Simulation summary

SrHfTi2O7 in I-4m2, gap: G0W0 / the Bethe-Salpeter equation (on r2SCAN's bands) / BSE binding energy of the lowest singlet exciton 0.390 eV / energy difference ΔE between the lowest bright exciton and the lowest singlet state 61 meV / energy of the first non-dark singlet exciton relative to the lowest singlet 61 meV / total oscillator strength of the first bright excitonic transition 2.18 per nm³ / oscillator strength f of the lowest-energy bright exciton, maximized over light polarization 3.3 per nm³ / exciton singlet–triplet splitting 28.0 meV
rhombohedral Na8(NO3)6(O2) in R-3, #148 / the Bethe-Salpeter equation (on r2SCAN's bands) / BSE binding energy of the lowest singlet exciton 2.679 eV / energy of the first non-dark singlet exciton relative to the lowest singlet 637 meV / exciton singlet–triplet splitting 431.2 meV